First-principles data

| formula | space group | case | theory | remark | result |
|---|---|---|---|---|---|
| Cs2CrClBr5 | I4mm | spins alternating (101) planes | PBEsol | - | density 4.395 g/cm³; mean distance to the nearest neighbour 2.680 Å |
| BeHgPbSe₄ | I-4 | - | r2SCAN | - | density 6.413 g/cm³; mean distance to the nearest neighbour 2.369 Å; lattice constant a 5.945 Å; lattice constant c 10.73 Å; mean distance from the Pb site to its 4 nearest neighbours 2.665 Å |
| Zr3Au2 | I4/mmm | - | r2SCAN | - | density 10.75 g/cm³; mean distance to the nearest neighbour 2.922 Å; lattice constant a 3.500 Å; lattice constant c 16.84 Å; mean distance from the Zr site to its 14 nearest neighbours 3.241 Å |
| Ba₃CaTi₄O₁₀ | I4/mmm | - | PBEsol | - | density 5.422 g/cm³; mean distance to the nearest neighbour 2.126 Å; lattice constant a 5.548 Å; lattice constant c 15.99 Å; mean distance from the Ca site to its 12 nearest neighbours 2.797 Å |
| Li3RhO4 | I4/mmm | - | r2SCAN | - | density 3.825 g/cm³; mean distance to the nearest neighbour 1.985 Å; lattice constant a 5.321 Å; lattice constant c 5.755 Å; mean distance from the Li site to its first shell of neighbours 2.279 Å |
| V₅IrSi₂ | P-4m2 | - | r2SCAN | - | density 8.146 g/cm³; mean distance to the nearest neighbour 2.396 Å; lattice constant a 4.640 Å; lattice constant c 4.763 Å; mean distance from the Ir site to its 14 nearest neighbours 2.727 Å |
| TiAg | Pm-3m | - | PBEsol | - | density 7.658 g/cm³; mean distance to the nearest neighbour 2.799 Å; lattice constant a 3.232 Å; shortest distance from Ag to another atom 2.799 Å |
| MgV2ZrO6 | R3 | spins alternating (10-10) planes | r2SCAN | - | density 4.840 g/cm³; mean distance to the nearest neighbour 1.986 Å |
| VZrPt₂S₈ | P3m1 | - | r2SCAN+D3(BJ) | - | density 5.658 g/cm³; mean distance to the nearest neighbour 2.428 Å; lattice constant a 3.528 Å; lattice constant c 21.48 Å; mean distance from the Zr site to its 6 nearest neighbours 2.533 Å |
| Cs₂CeI₆ | P-3m1 | - | PBEsol | - | density 4.837 g/cm³; mean distance to the nearest neighbour 3.223 Å; lattice constant a 8.248 Å; lattice constant c 6.803 Å; mean distance from the Ce site to its 6 nearest neighbours 2.987 Å |
| Au3GeS4 | Pmn21 | - | r2SCAN | - | density 7.622 g/cm³; mean distance to the nearest neighbour 2.276 Å; lattice constant a 7.728 Å; lattice constant b 6.493 Å; lattice constant c 6.876 Å; mean distance from the Au site to its 4 nearest neighbours 2.543 Å |
| NpRh₂Ge₂ | I4/mmm | - | PBEsol | - | density 11.43 g/cm³; mean distance to the nearest neighbour 2.573 Å; lattice constant a 4.048 Å; lattice constant c 10.43 Å; mean distance from the Rh site to its 4 nearest neighbours 2.435 Å |
| IAtCl₂ | P-1 | - | r2SCAN+D3(BJ) | - | density 4.754 g/cm³; mean distance to the nearest neighbour 2.602 Å; lattice constant a 5.442 Å; lattice constant b 5.766 Å; lattice constant c 9.466 Å; mean distance from the At site to its first shell of neighbours 2.913 Å |
| Mn₂In | Cmcm | - | PBEsol | not the ground state | density 8.237 g/cm³; mean distance to the nearest neighbour 2.646 Å; lattice constant a 2.921 Å; lattice constant b 13.67 Å; lattice constant c 4.535 Å; mean distance from the Mn site to its 12 nearest neighbours 2.785 Å |
| RbAgC₂N₂ | R-3m | - | r2SCAN | - | density 2.526 g/cm³; mean distance to the nearest neighbour 1.615 Å; lattice constant a 4.426 Å; lattice constant c 28.52 Å; mean distance from the Rb site to its 6 nearest neighbours 2.993 Å |
| SrAg3 | Pmmn | - | r2SCAN | - | density 7.017 g/cm³; mean distance to the nearest neighbour 2.947 Å; lattice constant a 4.763 Å; lattice constant b 6.763 Å; lattice constant c 6.042 Å; shortest distance from Ag to another atom 2.822 Å |